Computed values

We ran r2SCAN + SOC on AgCuS in Pnma (remark: The undoped crystal's own electrons and holes change the coefficient by 10 μV/K or more up to 10¹⁸ per cm³ at 600 K and up to 10¹⁹ at 900 K, and the second set's often at heavier doping and lower temperature too. Those values, of which some even have their sign reversed, hang on the gap, and on giving electrons and holes the same relaxation time. r2SCAN usually makes a gap too narrow) and found that its undoped conductivity over relaxation time (a, 300 K) is 5.1e-06 ×10¹⁸ per Ω m s and its undoped conductivity over relaxation time (b, 300 K) is 1.4e-05 ×10¹⁸ per Ω m s. When Au1 Co1 Zn6 in No. 2 is calculated with DFT-r2SCAN, the sizes of spin moments (with spin-orbit coupling, Co) is 1.72 μB. When Ir2 Mg2 Pt1 Y3 Zn1 in No. 38 is calculated with DFT-r2SCAN, the lowest plasmon is 12.80 eV. We ran DFT-r2SCAN on F11 Pu1 Zr2 in No. 72 and found that its site moments (Pu) is 4.46 μB. When C3 Re1 Y3 in No. 63 is calculated with DFT-r2SCAN, the resistivity times mean free path along worst axis is 44.4 ×10⁻¹⁶ Ω m². We ran r2SCAN+rVV10 and r2SCAN on BaZnOTe in P63mc and found that its hole polaron mass is 1.1 m_e. We ran r2SCAN + SOC on TiVAu in P4/nmm and found that its magnetic anisotropy constant is -2.06 MJ/m³ and its magnetic anisotropy energy is -0.62 meV per magnetic atom. We ran DFT-r2SCAN on Cu1 Ni1 Pt1 in No. 44 and found that its field gradient's asymmetry (Ni) is 0.79, its field gradient Vzz (Pt) is -10.8 ×10²¹ V/m² and its field gradient's asymmetry (Pt) is 0.37.